First-principles data

[WC] CuAgYLa (space group F-43m), (110) surface, 12.7 Å film: electronic DOS in a window of about ±0.2 eV centered on the Fermi energy = 0.984 states/eV per atom
[optB88-vdW] AgIrGe2 (space group Pmn2_1), (100) surface, 3.7 Å film: electronic DOS in a window of about ±0.2 eV centered on the Fermi energy = 0.666 states/eV per atom
[HISS] Ir4Sc5Mg (space group P4/mmm), (110) surface, 4.4 Å film (remark: doubtful): electronic DOS in a window of about ±0.2 eV centered on the Fermi energy = 0.494 states/eV per atom
[vdW-DF3-opt2] Ga5Ge (space group Cmmm): electronic DOS in a window of about ±0.2 eV centered on the Fermi energy = 0.362 states/eV per atom